Calculated properties

Within r2SCAN molecular dynamics, one impact of a neutral 25 eV Xe atom on HfO2(-111) (monoclinic, clean surface) (incidence along the surface normal, lateral distance 0.80 Å to the O atom 1.2 Å below the top and 1.59 Å to the Hf atom 1.2 Å below the top, slab temperature 0 K) (remark: not checked against measurements; one trajectory, not a mean) is found to have a kinetic energy of the reflected xenon atom of 3.97 eV, a fraction of incident energy retained by the reflected Xe of 15.9 %, an angle of emergence of the backscattered Xe from the normal of 21 degrees and a Xe scattering angle on reflection (0 = undeflected) of 159 degrees.